Computed values

Within PBEsol+SOC, a substitutional Ni impurity at the Cu site in chalcopyrite copper aluminum diselenide (25% Ni) is found to have a net spin magnetisation per cell of 0.996 μ_B, a largest single-site spin moment (m_max) of 0.740 μ_B and a largest absolute orbital contribution to an atom's magnetic moment of 0.180 μ_B.
Within DFT-HSE06, Sc5AgSeS7 (space group R3m) is found to have an energy of mixing ΔE_mix (reference states: Sc₅AgS₈ and Sc₅AgSe₈, both in space group F-43m) of 1.524 meV per atom.
Sn substituting for Ga in HfZn3Ga3 (space group R-3m) (1 in 12) was studied in DFT-PBEsol, where its ΔE_sub equals 0.3 eV.
Within DFT-PBEsol, Pd2CuAl (space group Pmmm) (remark: doubtful: it relaxed to a cell whose proportions differ from the given one's by over 8%) is found to have a Debye temperature from elastic constants of 334.0 K.
Within PBEsol+D3(BJ), a substitutional Cl impurity at the O site in Ba₂MgB₂O₆ (space group #166) (1 in 24) is found to have a net spin magnetisation per cell of 1 μ_B and a largest single-site spin moment (m_max) of 0.141 μ_B.
A (101)-oriented surface of HfTi₂Al₄ (space group #139) (16.6 Å film) was studied in DFT-HSE06, where its calculated E_gap equals 0.0 eV.
Be2CuGaSe4 (space group I-42m) was studied in DFT-HSE06, where its ΔH_f equals -0.8 eV atom⁻¹.
A neutral La-on-In antisite defect (next to 2 In and 8 La) in La₅In₃ (space group #15) (32-atom cell) was studied in DFT-r2SCAN, where its mean outward displacement of first-shell atoms from the defect site equals 0.059 Å and its max. displacement of host atoms equals 0.097 Å.
Co₃Pt₅ (space group #123) was studied in DFT-PBEsol, where its N(E) within ~0.2 eV of E_F equals 0.976 states/eV per atom, its spin polarisation near the Fermi level equals -53.13 %, its isotropic shear modulus μ (Hill approximation) equals 118.3 GPa, its aggregate Young's modulus Y (VRH) equals 308.3 GPa, its c11 equals 480.5 GPa and its c12 equals 123.0 GPa.
Within DFT (LDA), HfFePtAl (space group F-43m) is found to have a magnetic moment per atom of 0.2 Bohr magnetons per atom.
A (110)-oriented surface of BaMgGe (space group #198) (15.3 Å film) was studied in DFT-HSE06, where its electron affinity (EA) equals 2.1 eV.
A (010)-oriented surface of RbLiCdS₂ (space group #12) (4.2 Å film) was studied in DFT-r2SCAN, where its electron affinity (EA) equals 2.1 eV.
CdAt₂ (space group #166) was studied in HSE06+D3 (remark: doubtful), where its directionally averaged hole effective mass (harmonic mean) equals 0.708 mₑ.
Lu₃ScNi₂Ga₂ (space group #107) was studied in DFT-PBEsol, where its mean atomic volume equals 18 Å³/atom.
Within DD-r²SCANH, Zn₅HgS₆ (space group #1) is found to have a calculated E_gap of 2.3 eV.
A (10-10)-oriented surface of Ca₂Mg₃Ir (space group #194) (5.1 Å film) was studied in mBEEF (remark: doubtful: it includes the strain energy of another functional's geometry), where its E_surf equals 0.7 J/m2.
A (110)-oriented surface of RhPt₃ (space group #123) (7.8 Å film) was studied in DFT (LDA) (remark: doubtful: it includes the strain energy of another functional's geometry), where its E_surf equals 2.6 J/m2.
The (10-10) surface of LiSnS2 (space group R-3m) (4.3 Å film) was studied in DFT-HSE06 (remark: doubtful: a label or description may not fit the structure that was computed), where its electron affinity (EA) equals 4.4 eV.
Within r²SCAN+SOC, a neutral Pt monovacancy (next to 8 Pt, 2 W and 2 Zn) in WPt₆Zn (space group #123) (32-atom cell, from the pure elements) (remark: doubtful: it includes the strain energy of another functional's geometry) is found to have an energy of formation of 1.5 eV.
MnAg₄Au₄Cu₂ (space group #8) was studied in vdW-DF2, where its N(E) within ~0.4 eV of E_F equals 0.331 states/eV per atom, its spin polarisation near the Fermi level equals -17.90 % and its largest single-site spin moment (m_max) equals 3.785 μ_B.
Within HSEsol, a substitutional Cr impurity at the Mn site in WMn₂ (space group #227) (1 in 16) is found to have a N(E) within ~0.4 eV of E_F of 0.798 states/eV per atom.
A neutral In monovacancy in Au₂Zn₂In (space group #139) (25-atom cell, from the pure elements) was studied in PET-OMAD-S (machine-learned potential), where its energy of formation equals 0.9 eV.
NaCaLuH₆ (space group #174) was studied in r²SCAN+rVV10, where its calculated widest band gap in the vicinity of the Fermi level equals 3.571 eV and its calculated energy separation between the highest filled and lowest empty states equals 3.571 eV.
Within PBEsol+DMFT, NbBSe (space group #166) is found to have a largest lasting magnetic moment of any d shell in the paramagnetic regime of 0.073 μ_B, a highest instantaneous on-site magnetic moment of the d electrons of 1.681 μ_B and a m*/m_band of 1.055.
A (101)-oriented surface of Ti₆CSb₂ (space group #225) (14.3 Å film) was studied in DFT-PBEsol, where its E_vac − E_F equals 4.0 eV.
Within DFT-PBEsol, a (101)-oriented surface of Pd₅Ag (space group #123) (10.7 Å film) is found to have an E_vac − E_F of 4.9 eV.
The (110) surface of Pd4Cu (space group I4/mmm) (3.9 Å film) was studied in DFT-HSE06 (remark: doubtful: it includes the strain energy of another functional's geometry), where its E_surf equals 1.5 J/m2.
A (110)-oriented surface of Fe₅WSi₄ (space group #123) (5.8 Å film) was studied in DFT-PBEsol, where its E_surf equals 2.6 J/m2.
A (001)-oriented surface of YFeAl₄ (space group #51) (20.0 Å film) was studied in DFT-PBEsol, where its E_vac − E_F equals 3.7 eV.
Within PET-OMat-S (machine-learned potential), Zr₅Ti₄Ir₄ (space group #87) is found to have an isotropic shear modulus μ (Hill approximation) of 33.93 GPa, an aggregate Young's modulus Y (VRH) of 94.37 GPa, a c11 of 174.9 GPa, a c12 of 142.4 GPa, a c13 of 118.2 GPa and a c33 of 187.8 GPa.
TaNi₂Al₃ (space group #123) was studied in WC (remark: doubtful: it includes the strain energy of another functional's geometry), where its ΔH_f equals -0.5 eV atom⁻¹.
Cu substituting for Au in HfZr2PtAu2Al3 (space group Amm2) (1 in 8) was studied in DFT-PBEsol, where its N(E) within ~0.4 eV of E_F equals 0.442 states/eV per atom.